{"compound": "Bi₂SrO₆", "space_group": "P3̄1m, trigonal", "method": "HSE06 with spin-orbit coupling where it matters, over all directions", "m_e* [m_e]": 0.43}
{"compound": "IrBiSe", "space_group": "P2₁3, cubic", "method": "r2SCAN, without spin-orbit coupling, over all directions", "m_e* [m_e]": 0.36}
{"compound": "AlZnAsSe", "space_group": "R3m, rhombohedral", "system": "carriers: electrons", "method": "HSE06 with spin-orbit coupling where it matters", "m_e* [m_e]": 0.15}
{"compound": "Sc2S3-type Lu₂Se₃", "method": "r2SCAN, without spin-orbit coupling, over all directions", "m_e* [m_e]": 0.38}
{"compound": "Na₄SiO₄", "space_group": "P1̄, triclinic", "method": "r2SCAN, without spin-orbit coupling, over all directions", "m_e* [m_e]": 0.49}
{"compound": "MoYN₃", "space_group": "C2/c, monoclinic", "method": "HSE06 with spin-orbit coupling where it matters, over all directions", "m_e* [m_e]": 1.55}
{"compound": "Sr2Ge3O8", "space_group": "C2/m", "method": "r2SCAN, without spin-orbit coupling, over all directions", "m_e* [m_e]": 0.38}
{"compound": "AlGaO₃", "space_group": "Pna2₁, orthorhombic", "method": "r²SCAN", "m_e* [m_e]": 0.34}